Zn₄Sb₂S (P4/mmm) was studied in PET-MAD-S 1.6 (machine-learned potential), where its lowest zone-center optical phonon frequency (negative if imaginary) equals -122.1 cm^-1.
Within DFT (LDA), ordered Ge₀.₂₅Si₀.₇₅ (P3m1) ((101̄0)-plane biaxial strain: -2%) is found to have a lowest zone-center optical phonon frequency (negative if imaginary) of 71.08 cm^-1.
ordered Ga₀.₅Al₀.₅P (Pmc2₁) (uniaxial strain ε = +1.2% along [001]) was studied in DFT-PBEsol, where its lowest zone-center optical phonon frequency (negative if imaginary) equals 74.93 cm^-1, its ⟨ε∞⟩ equals 9.446 and its directionally averaged long-wavelength refractive index equals 3.074.
CdZnS2 (Pmc21) was studied in Stillinger-Weber (force field), where its lowest zone-center optical phonon frequency (negative if imaginary) equals 84.39 cm^-1.
OsGe (P2₁3) was studied in DFT (r2SCAN), where its lowest zone-center optical phonon frequency (negative if imaginary) equals 99.67 cm^-1.
ZrSiGe2 (P3m1) was studied in DFT-PBE, where its lowest zone-center optical phonon frequency (negative if imaginary) equals 34.66 cm^-1.
fluorite-type Al₂Cu (Fm3̄m) was studied in PET-OMAD-S (machine-learned potential), where its lowest zone-center optical phonon frequency (negative if imaginary) equals 260.2 cm^-1.
Within DFT-PBE, Zn₂Cd₂SeTe₃ (R3m) is found to have a lowest zone-center optical phonon frequency (negative if imaginary) of 26.44 cm^-1.